Calculated properties

[r2SCAN+rVV10] ordered GeSe0.5Te0.5 (space group #11): average electron effective mass = 0.24 m_e
[mBJ] ordered In0.5Ga0.5AlO3 (space group #8): average electron effective mass = 0.40 m_e